Calculated properties

crystal & case & method & remark & net s spin on the atom (in its PAW sphere) [electrons] & net p spin on the atom (in its PAW sphere) [electrons] & net d spin on the atom (in its PAW sphere) [electrons] \\
\hline
low-density amorphous InGaZnO4 (5.24 g/cm³) & Ga atom (neighbours O at 1.87, 1.90, 1.90, 1.94 and 1.98 Å; nearest metal Ga at 2.69 Å; 4.98 Å from the defect) at an O vacancy holding one H (charge 0; as H on metal; the missing O was bonded to 1 In, 1 Ga and 1 Zn; nearest metals Ga at 1.9 Å, Zn at 2.3 Å, In at 2.3 Å, Zn at 2.7 Å and In at 3.2 Å) & HSE06 on r2SCAN geometries & a learned potential made the glass; it may ionize in a larger cell; this form is never the stable one in HSE06 & 0.004 & 0.004 & 0.001 \\